RhKGeS$_4$ [Imma], in the unit cell of AgRhGeS$_4$ / PBEsol / median energy of the optical transitions 4.138 eV
LiAlSe2 [Pmm2] / PBEsol / median energy of the optical transitions 6.051 eV / energy relative to the I-42d order 21.53 meV/atom
Li$_4$BaSb$_2$ [R-3m], strained +6.75% in shear between [0001] and [11-20] / r2SCAN / median energy of the optical transitions 3.687 eV / energy relative to the unstrained cell 6.782 meV/atom / shear stress 1.266 GPa
Al$_4$Ga$_2$P$_5$As [P3m1], (0001) plane strained biaxially by -1.5% / PBEsol / median energy of the optical transitions 4.528 eV / energy relative to the unstrained cell 5.662 meV/atom / mean in-plane stress, positive in tension -2.905 GPa
CoRb$_3$H$_6$ [Fm-3m] / HSE06+BSE / median energy of the optical transitions 7.349 eV
HfCdF$_6$ [Fm-3m] / HSE06+BSE / median energy of the optical transitions 10.14 eV
PdTeO3 [P21/m], +2% biaxial strain in the (001) plane, other dimensions held / r2SCAN+rVV10 / median energy of the optical transitions 5.358 eV / energy relative to the unstrained cell 2.530 meV/atom / mean in-plane stress, positive in tension 1.601 GPa
HfSi$_3$C$_4$ [P-43m], Imm2 chemical order, 50% hetero-pairs / GW (G₀W₀@r2SCAN) / median energy of the optical transitions 6.258 eV
Sc$_3$YO$_6$ [R-3] / LDA / median energy of the optical transitions 7.733 eV
Sc$_3$LuO$_6$ [R-3] / PBEsol / median energy of the optical transitions 7.819 eV
Rb2KCu3Bi2 [R-3m] / r2SCAN / median energy of the optical transitions 3.067 eV
Hg$_2$Zn$_2$Se$_3$S [Pm] / Hartree-Fock / median energy of the optical transitions 12.55 eV